DFT results

r²SCAN predicts that an isolated sheet of AsSeCl [C2/m, monoclinic] (number of layers: 1) has a theoretical smallest direct gap of 1.519 eV.
vdW-DF2 predicts that the ScAuSnS2Se(010) surface [Cmcm, orthorhombic] (film thickness 14.0 Å) has an electron affinity χ of 4.19 eV.
HISS predicts that the Ga3Al2N2P3(010) surface [Cm, monoclinic] (film thickness 7.1 Å) has an electron affinity χ of 3.43 eV.
PBEsol gives Rh5Zn4Si [P4/mmm, tetragonal] a mean density of states in a window of roughly ±0.2 eV centred on EF of 0.424 states/eV per atom.
HSE06 gives the MgInSnBi(110) surface [P4mm, tetragonal] (film thickness 7.3 Å) a mean density of states in a window of roughly ±0.2 eV centred on EF of 0.447 states/eV per atom.
HSE06 predicts that the actinium oxybromide(100) surface [P4/nmm, tetragonal] (film thickness 6.4 Å) has a theoretical smallest direct gap of 4.329 eV.
r2SCAN+rVV10 gives C15 NbCr2 [Fd-3m, cubic] a mean density of states in a window of roughly ±0.4 eV centred on EF of 1.023 states/eV per atom.
r2SCAN+SOC gives an Al-on-Ga substitution (4-fold site) in YRh2Ga2 [Cmme, orthorhombic] (1/12 substitution) (remark: doubtful: it includes the strain energy of another functional's geometry) a ΔE_sub of -0.28 eV.
LDA gives the SrCaPtAu(110) surface [F-43m, cubic] (film thickness 10.2 Å) a work function of 2.80 eV.
PBEsol gives the (110) surface of SrAgO2 [C2/m] (20.0 Å film) a theoretical band-gap energy of 0.00 eV.
LDA predicts that a Pd-on-Cu substitution (next to 4 Ag and 8 Al) in AgCu3Al12 [Fmmm, orthorhombic] (1/6 substitution) has a mean density of states in a window of roughly ±0.4 eV centred on EF of 0.298 states/eV per atom.
HSE06 gives the WRu3Al2(110) surface [P4/mmm, tetragonal] (film thickness 8.5 Å) a mean density of states in a window of roughly ±0.2 eV centred on EF of 0.421 states/eV per atom.
HSE06 gives rock-salt chromium(III) nitride [Fm-3m, cubic] (remark: not the ground state) a total magnetic moment per atom of 1.49 Bohr magnetons per atom.
r²SCAN gives Sc4C2SSe [Amm2, orthorhombic] a cell parameter a of 12.11 Å, a lattice parameter b of 3.477 Å, a c of 6.023 Å, a mass per unit volume of 4.123 g/cm^3, an avg. NN distance rNN of 2.435 Å and a mean interatomic distance between selenium and its 6 nearest neighbouring atoms of 2.747 Å.
PET-MAD-S 1.6 (machine-learned potential) predicts that a neutral Pd vacancy defect in Sr2PdAg3Sb4 [P-4m2, tetragonal] (relative to the pure elements, supercell of 40 atoms) has a formation energy E_f of 1.04 eV.
LDA predicts that Al substituting for Mg in MgTiTa [P4/nmm] (25% Al) has a mean density of states in a window of roughly ±0.4 eV centred on EF of 0.959 states/eV per atom.
TASK gives the SrPdSb(100) surface [I41md, tetragonal] (film thickness 9.0 Å) a work function of 3.10 eV.
r²SCAN gives a S-on-Sb substitution in Ba2HgSbBi [Cmc21, orthorhombic] (1/6 substitution) a cell parameter a of 4.969 Å, a lattice parameter b of 18.88 Å, a c of 8.262 Å, an average nearest-neighbor distance at the 2-coordinate dopant site of 3.280 Å and a ΔV/V (per-atom volumes) of -1.085 %.
r2SCAN+SOC predicts that a neutral P vacancy defect in Ga4PAs2Sb [Amm2, orthorhombic] (relative to the pure elements, supercell of 32 atoms) (remark: doubtful: it includes the strain energy of another functional's geometry) has a formation energy E_f of 3.76 eV.
HSE06 gives the (100) surface of MoPd7 [I4/mmm] (5.8 Å film) a theoretical band-gap energy of 0.00 eV.
rVV10 gives a neutral V vacancy (next to 6 S) in W2V2S5Se3 [P3m1] (36-atom cell) (remark: doubtful) a spin polarization near EF of -15.02 % and a total spin moment ms of the cell of 2.682 μ_B.
PET-MAD-S 1.6 (machine-learned potential) gives In3BiSe [P21/m] a bulk elastic modulus of 24 GPa.
PET-OMat-S (machine-learned potential) predicts that ScRh6Ga5 [Cmmm, orthorhombic] has a min. optical phonon freq. at Γ (imag. as negative) of 89.82 cm^-1.
HSE06 gives the (11-20) surface of InGaAlAs3 [P3m1] (8.2 Å film) a surface energy σ of 0.61 J/m2.
PBEsol gives BaSeS [Cc, monoclinic] a bulk elastic modulus of 38 GPa.
LDA gives GaSiO3 [P-31m, trigonal] (remark: doubtful: it includes the strain energy of another functional's geometry) a heat of formation of -2.57 eV atom⁻¹.
BLYP gives Nb8Mn3Fe5 [Pm-3m, cubic] a mean density of states in a window of roughly ±0.4 eV centred on EF of 0.881 states/eV per atom, a spin polarization near EF of 41.88 % and a highest spin moment of any atom of 1.266 μ_B.
When undoped CuGaTe2 (chalcopyrite, I-42d) is measured, the band gap is 1.23 eV. GW (G₀W₀@PBE) predicts that an Ag-on-Cu substitution in chalcopyrite copper gallium ditelluride (Ag doping level: 10%) has a theoretical maximum bandgap in the neighbourhood of the Fermi energy of 0.860 eV and a theoretical HOMO-LUMO energy gap ΔEHL of 0.860 eV.
SOGGA predicts that TiMnCoGe [F-43m, cubic] has a mean atomic volume of 11.8 Å3/atom.
PBEsol predicts that the InGaAs2(010) surface [Amm2, orthorhombic] (film thickness 8.2 Å) has an avg. NN distance rNN of 2.596 Å, a z_max − z_min of the slab's atomic positions of 5.800 Å and a minimum distance between any two atoms of 2.443 Å.
PBEsol predicts that a neutral Sn vacancy in ScSnO2 [R-3m] (28-atom cell, from the pure elements) has a formation energy E_f of 1.02 eV.
r²SCAN predicts that a (100)-oriented slab of SrFeCoSi2 (thickness ≈ 12 Å, Ca substituted for the outermost Sr) (remark: doubtful) has a mean density of states in a window of roughly ±0.2 eV centred on EF of 0.405 states/eV per atom, a spin polarization near EF of -14.01 % and a highest spin moment of any atom of 2.188 μ_B.